First-principles data

FrZnAs [P-6m2], (11-20) surface, 10.6 Å film by HSE06 -> surface energy per unit area 0.25 J m⁻²
AgInSe₂ [R3̄m, rhombohedral], Ca substituting for In, 25% Ca-doped by PBEsol -> density of states within about 0.4 eV of the Fermi energy 0.425 states/eV per atom
Sc₅HfZn₆ [Cmmm, orthorhombic], (010) surface plane, 14.0-Å-thick slab by HSE06 (remark: doubtful: it includes the strain energy of another functional's geometry) -> surface energy per unit area 1.50 J m⁻²
Ga₃Al₂N₃P₂ [R3m, rhombohedral], (112̄0) surface plane, 5.1-Å-thick slab by PBEsol -> ionization potential (IP) 5.15 eV
TlInSe [C2/m, monoclinic], (100) surface plane, 16.2-Å-thick slab by PBEsol -> surface energy per unit area 0.27 J m⁻²
Ta₃Mo [Imma, orthorhombic], (110) surface plane, 7.9-Å-thick slab by PET-OMAD-S (machine-learned potential) -> surface energy per unit area 2.92 J m⁻²
BaSrSeTe [R3m, rhombohedral], (112̄0) surface plane, 9.3-Å-thick slab by r2SCAN -> nearest-neighbor distance averaged over all atoms 3.119 Å, slab thickness between the outermost nuclei 7.404 Å, shortest nearest-neighbor distance 3.028 Å
MgPt₅P [P4/mmm, tetragonal], Sb substituting for P, substituted fraction x = 1/4 by AM05 -> density of states within about 0.4 eV of the Fermi energy 0.438 states/eV per atom